1. neptunium boride (NpB6) (P4/mmm): HSE calculated band gap E_g 0.00 eV
2. C6H4ClNO (P2_1), +1% (100) biaxial strain: DD-r2SCANH calculated band gap E_g 3.49 eV
3. Sc2TiIn (P4/mmm): r²SCAN calculated band gap E_g 0.00 eV
4. gallium aluminum arsenide (Ga4AlAs5) (I-4): SCAN calculated band gap E_g 1.13 eV; vs experiment: Al0.2Ga0.8As (alloy, F-43m): band gap = 1.7 eV (film, host layers of quantum well solar cell)
5. Ba2Pt3AuSn4 intermetallic (P-4m2): GGA-PBEsol calculated band gap E_g 0.00 eV
6. Hg2Cd3SSe4 (R3m), on the lattice of Hg2Zn3SSe4: HSE calculated band gap E_g 0.85 eV
7. Ru4Ni5 intermetallic (I4/mmm), keeping the Ru4Ir5 lattice: r2SCAN+rVV10 calculated band gap E_g 0.00 eV
8. BaAl2SnO6 (P21/c), at 2.5 GPa: HSE06@PBE calculated band gap E_g 4.89 eV